Relaxed structures from a DFT study of B on Si's site at the Si core of the Lomer edge dislocation in SiC (F-43m)

They can include metastable forms and reference structures, such as a clean host or a free molecule. Learned potentials proposed many of the starting structures, and made any amorphous part.

The defect in the dipole's cell (BC280Si279, net moment 1 μB), relaxed in r2SCAN:
560
Lattice="15.3561 -15.482 -1.5404 15.3562 15.482 1.5401 0 0 12.3218" pbc="T T T"
C 8.188 -4.096 -0.103
Si 15.314 -13.82 0
C 13.916 -12.651 0
C 16.97 -12.727 0
Si 15.748 -9.397 0
Si 18.829 -9.446 -0.001
Si 12.736 -9.315 0
Si 9.728 -9.202 0
C 20.433 -8.356 0
C 14.277 -8.263 0
C 17.315 -8.306 0
C 8.188 -8.191 -0.001
C 11.269 -8.202 -0.001
Si 6.677 -5.119 -0.025
Si 9.697 -5.12 -0.026
Si 12.732 -5.067 -0.002
Si 15.73 -4.987 -0.001
Si 18.82 -4.949 0
Si 21.966 -4.881 0
Si 25.121 -4.881 0
C 5.178 -4.056 -0.001
C 11.198 -4.056 -0.001
C 14.163 -3.904 0
C 17.214 -3.859 0
C 20.339 -3.791 0
C 26.748 -3.791 0
C 23.544 -3.693 0
Si 7.037 -1.088 -0.023
Si 9.334 -1.089 -0.023
Si 4.184 -0.681 0
Si 12.188 -0.681 -0.001
Si 1.128 -0.583 0.001
Si 15.246 -0.583 0
Si 18.354 -0.515 0
Si 28.734 -0.515 0
Si 21.551 -0.363 0
Si 25.538 -0.363 0
C 15.065 -14.905 1.541
Si 14.073 -11.562 1.54
Si 17.123 -11.634 1.54
C 18.762 -10.566 1.539
C 15.665 -10.49 1.54
C 12.676 -10.37 1.54
Si 8.188 -7.169 1.533
Si 11.264 -7.171 1.532
Si 14.286 -7.194 1.539
Si 17.326 -7.194 1.54
Si 20.435 -7.206 1.54
Si 23.544 -7.211 1.54
C 6.65 -6.154 1.525
C 9.726 -6.154 1.524
C 12.778 -6.115 1.538
C 15.788 -6.082 1.54
C 18.868 -6.076 1.54
C 21.989 -6.037 1.54
Si 8.186 -3.184 1.499
Si 5.249 -3.018 1.538
Si 11.124 -3.019 1.538
Si 14.04 -2.821 1.54
Si 17.096 -2.758 1.54
Si 20.257 -2.666 1.54
Si 26.831 -2.666 1.541
Si 23.544 -2.537 1.54
C 6.771 -2.054 1.542
C 9.602 -2.054 1.542
C 3.928 -1.76 1.541
C 12.446 -1.759 1.541
C 15.465 -1.67 1.541
C 18.559 -1.611 1.54
C 28.528 -1.611 1.541
C 21.772 -1.479 1.54
C 25.316 -1.479 1.541
Si 6.239 1.417 1.534
Si 10.133 1.417 1.534
Si 3.049 1.593 1.539
Si 13.325 1.593 1.539
Si 16.417 1.661 1.54
Si 19.439 1.759 1.541
Si 27.649 1.76 1.541
Si 22.255 2.087 1.541
Si 24.833 2.087 1.541
C 8.188 2.398 1.539
C 4.784 2.644 1.537
C 11.59 2.643 1.537
C 14.761 2.754 1.54
C 17.816 2.831 1.541
C 20.701 3.05 1.541
C 26.386 3.05 1.541
C 23.544 3.324 1.541
Si 6.623 5.94 1.54
Si 9.752 5.941 1.54
Si 12.902 6.036 1.54
Si 15.983 6.085 1.54
Si 18.996 6.167 1.54
Si 22.004 6.28 1.54
C 8.188 7.107 1.54
C 11.298 7.126 1.54
C 14.416 7.175 1.54
C 17.455 7.219 1.54
C 20.463 7.28 1.539
Si 18.999 10.415 1.539
Si 12.911 10.533 1.541
Si 16.001 10.495 1.54
C 14.517 11.622 1.541
C 17.568 11.577 1.54
Si 15.312 -13.819 3.081
C 16.968 -12.726 3.081
C 13.915 -12.65 3.081
Si 15.747 -9.397 3.08
Si 18.829 -9.447 3.08
Si 12.734 -9.312 3.079
Si 9.728 -9.199 3.079
C 20.433 -8.357 3.08
C 14.277 -8.262 3.08
C 17.315 -8.307 3.08
C 8.188 -8.184 3.077
C 11.266 -8.196 3.076
Si 6.651 -5.155 3.074
Si 9.723 -5.155 3.074
Si 12.736 -5.071 3.079
Si 15.733 -4.989 3.08
Si 18.822 -4.949 3.08
Si 21.967 -4.881 3.081
Si 25.121 -4.881 3.081
C 8.187 -4.171 3.068
C 5.175 -4.058 3.081
C 11.199 -4.058 3.08
C 14.166 -3.906 3.08
C 17.216 -3.86 3.08
C 20.34 -3.791 3.081
C 26.747 -3.791 3.081
C 23.544 -3.693 3.081
Si 7.037 -1.049 3.078
Si 9.335 -1.049 3.078
Si 4.176 -0.68 3.081
Si 12.196 -0.68 3.08
Si 1.124 -0.583 3.081
Si 15.25 -0.583 3.081
Si 18.356 -0.515 3.081
Si 28.732 -0.515 3.081
Si 21.551 -0.363 3.081
Si 25.537 -0.363 3.081
C 5.897 0.369 3.08
C 10.477 0.369 3.08
C 2.797 0.512 3.081
C 13.576 0.513 3.081
C 16.665 0.577 3.081
C 19.762 0.674 3.081
C 27.326 0.674 3.081
C 22.725 1.07 3.081
C 24.362 1.07 3.081
Si 8.187 3.569 3.079
Si 4.91 3.753 3.079
Si 11.464 3.753 3.079
Si 14.607 3.847 3.08
Si 17.659 3.92 3.081
Si 20.61 4.103 3.081
Si 26.478 4.104 3.081
Si 23.544 4.291 3.081
C 6.597 4.777 3.08
C 9.778 4.777 3.08
C 12.969 4.915 3.08
C 16.067 4.992 3.081
C 19.055 5.111 3.081
C 22.014 5.273 3.081
C 25.074 5.274 3.081
Si 11.296 8.276 3.081
Si 14.405 8.288 3.081
Si 17.445 8.288 3.08
Si 20.467 8.311 3.072
C 9.743 9.444 3.081
C 12.863 9.406 3.081
C 15.943 9.4 3.08
C 18.954 9.368 3.079
Si 14.635 12.724 3.081
Si 17.69 12.661 3.081
C 16.265 13.812 3.081
C 15.065 -14.905 4.621
Si 14.071 -11.56 4.621
Si 17.123 -11.634 4.621
C 18.762 -10.566 4.622
C 15.664 -10.489 4.621
C 12.675 -10.367 4.621
Si 8.187 -7.175 4.621
Si 11.271 -7.179 4.621
Si 14.288 -7.195 4.621
Si 17.326 -7.194 4.621
Si 20.436 -7.207 4.621
Si 23.544 -7.211 4.621
C 6.642 -6.167 4.621
C 9.733 -6.167 4.621
C 12.78 -6.116 4.621
C 15.79 -6.082 4.621
C 18.868 -6.076 4.621
C 21.989 -6.038 4.621
Si 8.187 -3.177 4.62
Si 5.249 -3.018 4.621
Si 11.125 -3.018 4.62
Si 14.042 -2.822 4.621
Si 17.097 -2.759 4.621
Si 20.257 -2.666 4.621
Si 26.831 -2.666 4.621
Si 23.544 -2.537 4.621
C 6.77 -2.052 4.62
C 9.604 -2.053 4.62
C 3.928 -1.76 4.621
C 12.446 -1.759 4.621
C 15.466 -1.67 4.621
C 18.56 -1.611 4.621
C 28.527 -1.611 4.621
C 21.772 -1.479 4.621
C 25.316 -1.479 4.621
Si 6.234 1.427 4.621
Si 10.138 1.427 4.621
Si 3.047 1.595 4.621
Si 13.327 1.594 4.621
Si 16.419 1.662 4.621
Si 19.44 1.76 4.621
Si 27.648 1.761 4.621
Si 22.255 2.088 4.621
Si 24.833 2.088 4.621
C 8.188 2.402 4.621
C 4.78 2.65 4.62
C 11.594 2.649 4.621
C 14.763 2.755 4.621
C 17.817 2.832 4.622
C 20.702 3.051 4.622
C 26.386 3.051 4.621
C 23.544 3.325 4.622
Si 6.622 5.94 4.621
Si 9.752 5.94 4.621
Si 12.901 6.035 4.621
Si 15.983 6.085 4.621
Si 18.997 6.17 4.619
Si 22.004 6.283 4.619
C 8.188 7.107 4.621
C 11.298 7.125 4.621
C 14.416 7.174 4.621
C 17.455 7.219 4.62
C 20.465 7.286 4.617
Si 18.994 10.412 4.62
Si 12.91 10.533 4.621
Si 15.998 10.493 4.621
C 14.514 11.622 4.621
C 17.564 11.576 4.621
Si 15.313 -13.82 6.161
C 13.915 -12.65 6.161
C 16.969 -12.727 6.161
Si 15.747 -9.397 6.162
Si 18.829 -9.446 6.162
Si 12.734 -9.312 6.163
Si 9.727 -9.199 6.163
C 20.433 -8.356 6.161
C 14.276 -8.262 6.162
C 17.315 -8.306 6.161
C 8.188 -8.184 6.165
C 11.266 -8.196 6.166
Si 6.651 -5.155 6.168
Si 9.723 -5.155 6.168
Si 12.736 -5.071 6.162
Si 15.733 -4.989 6.161
Si 18.822 -4.949 6.161
Si 21.967 -4.881 6.161
Si 25.121 -4.881 6.161
C 8.187 -4.171 6.172
C 5.175 -4.059 6.161
C 11.199 -4.059 6.16
C 14.167 -3.906 6.161
C 17.216 -3.86 6.161
C 20.34 -3.791 6.161
C 26.747 -3.791 6.161
C 23.544 -3.693 6.161
Si 7.038 -1.048 6.162
Si 9.335 -1.048 6.162
Si 4.177 -0.68 6.162
Si 12.196 -0.68 6.161
Si 1.124 -0.583 6.161
Si 15.25 -0.583 6.161
Si 18.356 -0.515 6.161
Si 28.732 -0.515 6.161
Si 21.551 -0.364 6.161
Si 25.537 -0.363 6.161
C 5.897 0.369 6.161
C 10.478 0.369 6.161
C 2.797 0.513 6.161
C 13.577 0.512 6.161
C 16.665 0.577 6.161
C 19.762 0.674 6.161
C 27.326 0.674 6.161
C 22.725 1.07 6.161
C 24.362 1.07 6.161
Si 8.187 3.569 6.162
Si 4.909 3.753 6.163
Si 11.465 3.753 6.163
Si 14.607 3.848 6.162
Si 17.66 3.922 6.161
Si 20.611 4.105 6.161
Si 26.477 4.105 6.161
Si 23.544 4.293 6.161
C 6.597 4.777 6.162
C 9.778 4.777 6.162
C 12.969 4.915 6.162
C 16.067 4.992 6.162
C 19.057 5.115 6.162
C 22.015 5.277 6.161
C 25.073 5.277 6.161
Si 11.295 8.275 6.161
Si 14.404 8.287 6.161
Si 17.443 8.287 6.161
Si 20.46 8.303 6.161
C 9.742 9.444 6.161
C 12.863 9.405 6.161
C 15.941 9.399 6.161
C 18.951 9.366 6.161
Si 14.634 12.724 6.161
Si 17.689 12.66 6.161
C 16.265 13.812 6.161
C 15.068 -14.906 7.701
Si 14.073 -11.562 7.701
Si 17.124 -11.634 7.702
C 18.762 -10.565 7.701
C 15.665 -10.49 7.701
C 12.676 -10.371 7.701
Si 8.188 -7.168 7.709
Si 11.265 -7.171 7.71
Si 14.286 -7.194 7.702
Si 17.325 -7.194 7.702
Si 20.435 -7.206 7.701
Si 23.544 -7.21 7.701
C 6.65 -6.153 7.717
C 9.726 -6.154 7.717
C 12.778 -6.114 7.703
C 15.788 -6.082 7.702
C 18.868 -6.076 7.701
C 21.989 -6.037 7.701
Si 8.185 -3.183 7.742
Si 5.249 -3.018 7.703
Si 11.124 -3.019 7.703
Si 14.04 -2.821 7.702
Si 17.096 -2.758 7.701
Si 20.257 -2.666 7.701
Si 26.831 -2.666 7.701
Si 23.544 -2.537 7.701
C 6.771 -2.054 7.697
C 9.602 -2.054 7.697
C 3.928 -1.76 7.701
C 12.446 -1.759 7.701
C 15.465 -1.67 7.701
C 18.56 -1.611 7.701
C 28.528 -1.611 7.701
C 21.772 -1.479 7.701
C 25.316 -1.479 7.701
Si 6.239 1.417 7.707
Si 10.134 1.416 7.707
Si 3.049 1.593 7.703
Si 13.325 1.593 7.703
Si 16.418 1.662 7.701
Si 19.44 1.76 7.701
Si 27.648 1.76 7.701
Si 22.255 2.088 7.701
Si 24.833 2.088 7.701
C 8.187 2.398 7.703
C 4.784 2.644 7.704
C 11.591 2.643 7.705
C 14.762 2.755 7.702
C 17.816 2.832 7.701
C 20.702 3.051 7.701
C 26.386 3.051 7.701
C 23.544 3.325 7.701
Si 6.622 5.94 7.702
Si 9.752 5.94 7.702
Si 12.902 6.036 7.702
Si 15.984 6.085 7.702
Si 18.997 6.17 7.704
Si 22.004 6.283 7.704
C 8.188 7.107 7.702
C 11.298 7.126 7.702
C 14.416 7.175 7.702
C 17.455 7.219 7.702
C 20.465 7.287 7.706
Si 18.994 10.412 7.702
Si 12.91 10.533 7.702
Si 15.998 10.493 7.702
C 14.514 11.622 7.702
C 17.564 11.576 7.702
Si 15.314 -13.82 9.242
C 13.916 -12.651 9.241
C 16.97 -12.727 9.241
Si 15.748 -9.397 9.242
Si 18.829 -9.446 9.241
Si 12.736 -9.315 9.242
Si 9.728 -9.202 9.242
C 20.433 -8.356 9.241
C 14.277 -8.263 9.242
C 17.315 -8.306 9.241
C 8.188 -8.191 9.243
C 11.269 -8.202 9.243
Si 12.732 -5.067 9.244
Si 15.73 -4.987 9.242
Si 18.82 -4.949 9.242
Si 21.966 -4.881 9.242
Si 25.121 -4.881 9.242
C 5.177 -4.056 9.243
C 11.198 -4.056 9.242
C 14.163 -3.904 9.242
C 17.215 -3.86 9.242
C 20.339 -3.791 9.241
C 26.748 -3.791 9.242
C 23.544 -3.693 9.242
Si 4.185 -0.681 9.242
Si 12.187 -0.681 9.242
Si 1.128 -0.583 9.242
Si 15.246 -0.583 9.241
Si 18.354 -0.515 9.241
Si 28.734 -0.515 9.241
Si 21.551 -0.363 9.241
Si 25.538 -0.363 9.241
C 10.468 0.348 9.248
C 5.907 0.35 9.248
C 2.802 0.51 9.242
C 13.572 0.51 9.242
C 16.663 0.576 9.242
C 19.761 0.674 9.241
C 27.327 0.674 9.241
C 22.725 1.07 9.241
C 24.363 1.07 9.241
Si 8.187 3.568 9.242
Si 4.91 3.753 9.243
Si 11.464 3.753 9.243
Si 14.607 3.848 9.242
Si 17.658 3.92 9.242
Si 20.61 4.103 9.242
Si 26.478 4.103 9.242
Si 23.544 4.291 9.242
C 6.597 4.777 9.242
C 9.778 4.777 9.242
C 12.969 4.916 9.242
C 16.066 4.992 9.242
C 19.055 5.111 9.242
C 22.014 5.273 9.242
C 25.074 5.273 9.242
Si 11.296 8.276 9.242
Si 14.406 8.288 9.242
Si 17.445 8.289 9.243
C 9.743 9.445 9.242
C 12.863 9.406 9.242
C 15.943 9.4 9.243
C 18.954 9.368 9.244
Si 14.635 12.724 9.242
Si 17.69 12.661 9.242
C 16.266 13.812 9.242
Si 6.677 -5.119 9.268
Si 9.697 -5.12 9.268
C 8.188 -4.097 9.343
Si 7.039 -1.086 9.262
Si 9.332 -1.087 9.262
Si 20.466 8.311 9.251
C 15.068 -14.906 10.782
Si 14.073 -11.562 10.782
Si 17.124 -11.634 10.781
C 18.762 -10.566 10.781
C 15.665 -10.49 10.781
C 12.677 -10.371 10.782
Si 8.188 -7.172 10.782
Si 11.268 -7.177 10.782
Si 14.286 -7.194 10.782
Si 17.325 -7.193 10.782
Si 20.435 -7.206 10.782
Si 23.544 -7.21 10.782
C 6.643 -6.17 10.782
C 9.734 -6.171 10.782
C 12.778 -6.116 10.781
C 15.788 -6.082 10.782
C 18.868 -6.076 10.782
C 21.989 -6.037 10.782
B 8.182 -3.15 10.783
Si 5.292 -3.015 10.782
Si 11.08 -3.016 10.782
Si 14.024 -2.821 10.782
Si 17.091 -2.758 10.782
Si 20.255 -2.666 10.782
Si 26.833 -2.666 10.782
Si 23.544 -2.538 10.782
C 6.878 -2.146 10.779
C 9.495 -2.147 10.779
C 3.958 -1.76 10.782
C 12.416 -1.76 10.782
C 15.453 -1.67 10.782
C 18.555 -1.611 10.782
C 28.532 -1.611 10.782
C 21.77 -1.479 10.782
C 25.317 -1.479 10.782
Si 6.237 1.417 10.781
Si 10.135 1.416 10.781
Si 3.05 1.593 10.782
Si 13.324 1.592 10.782
Si 16.417 1.661 10.782
Si 19.439 1.759 10.782
Si 27.649 1.76 10.782
Si 22.255 2.087 10.782
Si 24.833 2.087 10.782
C 8.187 2.398 10.782
C 4.784 2.645 10.782
C 11.59 2.644 10.782
C 14.761 2.754 10.782
C 17.815 2.831 10.782
C 20.701 3.05 10.782
C 26.387 3.05 10.782
C 23.544 3.324 10.782
Si 6.623 5.941 10.782
Si 9.752 5.941 10.782
Si 12.902 6.036 10.782
Si 15.983 6.085 10.782
Si 18.996 6.167 10.782
Si 22.004 6.28 10.783
C 8.188 7.107 10.782
C 11.298 7.126 10.782
C 14.416 7.175 10.782
C 17.455 7.219 10.783
C 20.463 7.28 10.783
Si 18.999 10.415 10.785
Si 12.911 10.533 10.782
Si 16.001 10.495 10.783
C 14.517 11.622 10.782
C 17.568 11.577 10.783
C 5.907 0.35 12.315
C 10.466 0.348 12.315
C 2.802 0.51 12.322
C 13.572 0.51 12.322
C 16.663 0.576 12.322
C 19.76 0.674 12.322
C 27.327 0.674 12.322
C 22.725 1.07 12.322
C 24.362 1.07 12.322
Si 8.187 3.568 12.321
Si 4.91 3.753 12.321
Si 11.464 3.753 12.321
Si 14.606 3.848 12.322
Si 17.658 3.919 12.322
Si 20.61 4.102 12.322
Si 26.478 4.103 12.322
Si 23.544 4.29 12.322
C 6.597 4.777 12.322
C 9.778 4.777 12.322
C 12.969 4.916 12.322
C 16.066 4.991 12.322
C 19.055 5.11 12.322
C 22.014 5.272 12.322
C 25.074 5.272 12.322
Si 11.296 8.276 12.322
Si 14.406 8.288 12.322
Si 17.445 8.288 12.322
Si 20.464 8.305 12.322
C 9.743 9.445 12.322
C 12.864 9.406 12.322
C 15.943 9.4 12.322
C 18.954 9.367 12.322
Si 14.64 12.724 12.322
Si 17.706 12.662 12.322
C 16.277 13.812 12.322
